BaSrZr₂O₆ in No. 121
functional: DFT (r2SCAN)
ΔHf: -3.58 eV/atom

Ta₃Ir₃Bi₂ in No. 8
functional: r2SCAN+rVV10
ΔHf: -0.44 eV/atom

CuCo₃O₄ in No. 12
functional: r2SCAN+U
ΔHf: -1.04 eV/atom

Cr₂GeO₅ in No. 2
functional: r2SCAN+U
ΔHf: -2.20 eV/atom

Au2CmBr5 in Fddd
functional: r2SCAN+rVV10
ΔHf: -1.05 eV/atom

TaCo3Ru4 in Im-3m
functional: DFT (r2SCAN)
ΔHf: 0.04 eV/atom

AlWO5 in P-421m
functional: r2SCAN+rVV10
ΔHf: -2.43 eV/atom

GdLuY2RuBr5 in P1
functional: DFT (r2SCAN)
ΔHf: -1.57 eV/atom